First-principles data

trigonal Cl<sub>8</sub>CsGeMn<sub>2</sub> (P-3, No. 147) | r2SCAN+U+rVV10 | formation energy -1.43 eV/atom